Calculated properties

Sr2Pd6Ge (C2/m, No. 12) / r2SCAN / bulk modulus: 101 GPa
Ba2Ir3O8 (C2/m, No. 12) / r2SCAN / bulk modulus: 121 GPa
Au9Ge2O8(NO3) (P1) / r2SCAN / bulk modulus: 47 GPa
Y6In3O2 (I4/mmm, No. 139) / r2SCAN / bulk modulus: 70 GPa
Na2Sb4O11 (R-3c) / r2SCAN / bulk modulus: 164 GPa
LaRh6Sb4 (P-6m2) / r2SCAN / bulk modulus: 163 GPa
ordered Cd0.25Zn0.75Se (Pmn21, No. 31) / r2SCAN+rVV10 / bulk modulus: 64 GPa
HoRh3B2 (P6/mmm) / r2SCAN / bulk modulus: 229 GPa
Sr8Pd23NbO32 (Imm2, No. 44) / r2SCAN / bulk modulus: 168 GPa
Al2Sn2O7 (C2/c, No. 15) / r2SCAN / bulk modulus: 116 GPa
CuHg2AlSe4 (I-4, No. 82) / r2SCAN+rVV10 / bulk modulus: 63 GPa
AuCdSb (F-43m) / r2SCAN / bulk modulus: 81 GPa
YVO4 (I41/amd) / r2SCAN+U / bulk modulus: 139 GPa; vs measured: bulk modulus = 138 GPa
OsPS (P21/c, No. 14) / r2SCAN+rVV10 / bulk modulus: 212 GPa
Y2Ir2Al (Immm, No. 71) / LDA / bulk modulus: 142 GPa
ScInTe3 (C2/m, No. 12) / r2SCAN+rVV10 / bulk modulus: 40 GPa
PZT 50/50 (Pb2ZrTiO6) (P4mm, No. 99) / r2SCAN / bulk modulus: 108 GPa; vs measured: PbZr0.5Ti0.5O3 (alloy): bulk modulus = 76 GPa (ceramic, sample possibly porous)
ZnGaSbTe (R3m) / r2SCAN+rVV10 / bulk modulus: 53 GPa
GdBiTe3 (R3m, No. 160) / r2SCAN+rVV10 / bulk modulus: 30 GPa
Hf2Bi (I4/mmm, No. 139) / r2SCAN / bulk modulus: 83 GPa
Pd5Si2 (C2/c, No. 15) / r2SCAN / bulk modulus: 166 GPa
Ti6Tl2O (I4/mmm, No. 139) / r2SCAN / bulk modulus: 126 GPa
orthorhombic bismuth chromite / r2SCAN+U+rVV10 / bulk modulus: 196 GPa
Hf4CdGa10Al (P4mm) / r2SCAN+rVV10 / bulk modulus: 112 GPa